Within B3LYP-D4/C-PCM with no outer waters, aqueous [Ta(C6H4O2)2(OH)(H2O)2] (pentagonal bipyramidal, singlet, ligand bound by 4 phenolic O; ligand, in any protonation state: catecholate) is found to have a shortest bond length from Ta to the ligand's phenolic O of 2.033 Å, a longest bond length from Ta to the ligand's phenolic O of 2.061 Å, a tantalum–hydroxide bond length of 1.926 Å and a Ta–O distance to the aqua ligand of 2.239 Å.